DFT results

According to MACE-MPA-0 (machine-learned potential), tetragonal LaAgOSe (space group P4/nmm) has a V/N of 20.1 A^3/atom.
At the r²SCAN level, a (100)-oriented surface of tetragonal HfTaC2 (space group P4/nmm) (8.0 Å thick) shows a density of states within about 0.2 eV of the Fermi energy of 0.287 states/eV per atom.
According to GGA-PBEsol, a neutral vacancy on the Al sublattice in a sheet of AlGeTe3 (pure-element reservoirs, 40-atom supercell) (remark: doubtful) has a formation energy of 3.24 eV.
At the r2SCAN+rVV10 level, a (001)-oriented surface of orthorhombic LaNiAu2 (space group Cmcm) (11.2 Å thick) shows a WF of 4.48 eV.
At the GW (G0W0@r2SCAN) level, a (100)-oriented surface of monoclinic Ba2SbSnP (space group P2_1/m) (14.7 Å thick) shows a calculated band gap of 1.04 eV.
At the HSE level, a F-for-O substitution (site 1 of 2) in rhombohedral MgMn2SnO6 (space group R3) (1 out of 24) shows a calculated widest DOS gap near the Fermi level EF of 2.093 eV, a calculated energy separation between the highest filled and lowest empty states of 2.093 eV, a total magnetization of the cell of 33 Bohr magnetons and a largest atomic spin magnetic moment of 4.332 Bohr magnetons.
At the r2SCAN+SOC level, neutral antisite Au on the In sublattice in trigonal Sc2Au3In (space group P-3m1) (pure-element reservoirs, 36-atom supercell) (remark: doubtful: it includes the strain energy of another functional's geometry) shows a formation energy of 0.24 eV.
At the HSE level, cubic Ca4Po3Te (space group Pm-3m) shows a V/N of 34.3 A^3/atom.
At the HSE level, tetragonal Ta4Ru2NiPdSn4 (space group I-4) shows a shear modulus (VRH average) of 79.64 GPa, an isotropic Young's modulus in the Voigt–Reuss–Hill (VRH) scheme of 207.7 GPa, a ΔH_mix relative to Ta2RuNiSn2 (I-42d) and Ta2RuPdSn2 (I-42d) of 3.027 meV per atom, a Poisson's ratio from the Hill-averaged bulk and shear moduli of 0.304, a vL (polycrystal) of 4.982 km/s and a vt (polycrystal) of 2.644 km/s.
At the GGA-PBEsol level, cubic Sr6ZrO8 (space group Fm-3m) shows a V/N of 17.1 A^3/atom.
According to MACE-MPA-0 (machine-learned potential), Zn substituting for Cd (site 1 of 4) in Cd6S5Se (space group R3) (1 in 12) has a substitutional energy of -0.23 eV.
According to r2SCAN+SOC, a (11-20)-oriented surface of hexagonal Ti2PtAgAl2 (space group P-6m2) (4.4 Å thick) has a WF of 4.60 eV.
At the optB88-vdW level, a neutral vacancy on the W sublattice (8-fold site) in orthorhombic W6PCl17 (space group Imm2) (supercell of 24 atoms) shows a total magnetization of the cell of 0.000 Bohr magnetons and a largest atomic spin magnetic moment of 0.001 Bohr magnetons.
At the LDA level, a (100)-oriented surface of orthorhombic Zr2PdSi2 (space group Immm) (7.6 Å thick) shows a WF of 3.81 eV.
According to LDA, a film, in (10-10) orientation, of Na3Ba3As2Bi (≈7-Å-thick layer with the outermost Ba substituted by Ca, indices in the ordered crystal's lattice basis) has an ionization energy of 3.21 eV.
At the RS-DDH level, a neutral vacancy on the Se sublattice (site 1 of 3) in trigonal In4Ga2Te3Se3 (space group P3m1) (supercell of 36 atoms) shows a calculated widest DOS gap near the Fermi level EF of 0.623 eV and a calculated energy separation between the highest filled and lowest empty states of 0.623 eV.
At the r²SCAN level, a Pb-for-Sn substitution in orthorhombic Hf2SnGeO8 (space group Cmm2) (1 out of 4) shows a length of lattice vector a of 6.676 Å, a b of 6.685 Å, a unit-cell edge length c of 6.304 Å, a mean dopant-site bond length (CN = 6) of 2.152 Å and a ΔV_atom/V_atom of 0.954 %.
According to rVV10, Si substituting for C in Hf4C2SbTe (space group P-6m2) (1 in 8) has a substitutional energy of 1.56 eV.
According to HSE, neutral antisite Ti on the Mo sublattice (site 2 of 2) in monoclinic TiMo3Te8 (space group Cm) (supercell of 24 atoms) has a density of states within about 0.4 eV of the Fermi energy of 0.295 states/eV per atom.
According to GGA-PBEsol, a neutral vacancy on the Ga sublattice in orthorhombic Ba3AuGa (space group Fmmm) (pure-element reservoirs, 30-atom supercell) has a formation energy of 1.66 eV.
At the r2SCAN+SOC level, a (11-20)-oriented surface of rhombohedral La2RhSe (space group R-3m) (8.2 Å thick) shows a calculated band gap of 0.00 eV.
According to r2SCAN+SOC, a neutral vacancy on the Ag sublattice (site 1 of 2) in tetragonal PdAu12Ag3 (space group P4/mmm) (pure-element reservoirs, 32-atom supercell) (remark: doubtful: it includes the strain energy of another functional's geometry) has a formation energy of 0.67 eV.
At the r²SCAN level, neutral antisite Cu on the Yb sublattice in hexagonal YbCu2 (space group P6_3/mmc) (supercell of 36 atoms) (remark: doubtful: the average over energy may be far from the value at the Fermi level itself, and can even change the other way) shows a density of states within about 0.4 eV of the Fermi energy of 2.795 states/eV per atom.
At the r2SCAN+D3(BJ) level, a 2D sheet of triclinic ZrSe2Br2 (space group P-1) (1L nanosheet) shows a cleaving energy of 0.24 J m-2.